We ran r2SCAN meta-GGA on Y3ONS2 (No. 12) and found that its shear modulus is 52 GPa and its Young's modulus is 131 GPa. We ran r2SCAN meta-GGA on RuLiRb2H6 (No. 164) and found that its shear modulus is 10 GPa and its Young's modulus is 25 GPa. We ran r2SCAN meta-GGA on B8 BaO and found that its shear modulus is 30 GPa and its Young's modulus is 79 GPa. Experiment gives BaO (Fm-3m) a shear modulus of 36 GPa (298 K). When PtFe7 (No. 229) is calculated with r2SCAN meta-GGA, the shear modulus is 83 GPa and the Young's modulus is 218 GPa. When Fe4KSi3O12 (No. 1) is calculated with r2SCAN+U, the shear modulus is 30 GPa and the Young's modulus is 77 GPa. We ran r2SCAN meta-GGA on KGeON (No. 29) and found that its shear modulus is 38 GPa and its Young's modulus is 100 GPa. We ran r2SCAN meta-GGA on hexagonal CsMgCl3 (P63/mmc) and found that its shear modulus is 8 GPa and its Young's modulus is 21 GPa. When PdMg2La (No. 63) is calculated with r2SCAN meta-GGA, the shear modulus is 25 GPa and the Young's modulus is 65 GPa.